1. CsYTe3O8 in #148: revPBE+D3 ΔE_f -1.67 eV per atom
2. BaCuSeF in P4/nmm: MS2 ΔE_f -2.05 eV per atom
3. 2H-tungsten diselenide: B3LYP (remark: it relaxed far from the starting structure) ΔE_f -0.57 eV per atom; vs experiment: formation enthalpy -185.3 kJ/mol (298 K)
4. cotunnite (lead(II) chloride): DFT-PBE ΔE_f -1.20 eV per atom; vs experiment: formation enthalpy -359.1 kJ/mol, or -1.241 eV/atom (C23, 298 K)
5. Cs5P5Se12 in #81: r2SCAN+D3 ΔE_f -0.74 eV per atom
6. Rh2TiSn in #139: DFT (r2SCAN) ΔE_f -0.78 eV per atom
7. potassium ytterbium tungstate (KYbW2O8) in #15: DFT (r2SCAN) ΔE_f -2.67 eV per atom
8. ilmenite cobalt(II) titanate: B3LYP ΔE_f -2.63 eV per atom; vs experiment: formation enthalpy -291.5 kcal/mol (298 K)